Simulation summary

Q: What does r2SCAN give for oxygen vacancy with 2 incorporated fluorine atoms near the interface of amorphous La2O3 on amorphous HfO2 (0.5 Å into the amorphous HfO2 from interface 1) (remark: one site in one model; a lower structure may be missing; includes a wider rearrangement of the stack; not checked against measurements)?
A: The dissociation energy into 2 separate interstitial F atoms 5.8 Å into amorphous HfO2 (positive if bound), Fermi level at midgap in amorphous La2O3 is 3.57 eV.